An O atom (neighbours Zn at 1.88 Å (which has 4 O), Zn at 1.98 Å (4 O), Zn at 2.01 Å (4 O), In at 2.27 Å (5 O)) in amorphous phase of In-Ga-Zn-O with 1:1:2 cation stoichiometry (defect-free, quenched sample 7, 1 eV broadening, energy scale calibrated to ZnO's measured peak) was studied in r2SCAN with half a core hole (remark: such values missed their lab check; a learned potential made the glass), where its O K-edge XAS peak position (5th of 5 peaks) equals 546.5 eV.